vacant O site near the amorphous Al2O3/monolayer WSe2 interface, 5.8 Å from interface 1 in a-Al2O3, coordinated by 4 Al by r²SCAN+rVV10 (remark: one site in one model; a metastable level in HSE06; the same calculation in HSE06 missed its lab check) => defect level (+1/0) above the valence band edge of monolayer WSe2 1.16 eV